First-principles data

| Formula | Space group | Functional | Remark | Energy of mixing from Ti and In in the P63/mmc structure [meV/atom] |
|---|---|---|---|---|
| InTi | Imma | DFT (PBEsol) | doubtful: the cell and its end members may not have kept one structure | -153.5 |